Y18Cu6TiSi5S42 in R3 by HSEsol -> ΔEf -1.79 eV per atom
Eu3Ag2 in P4/mbm by DFT (r2SCAN) -> ΔEf -0.25 eV per atom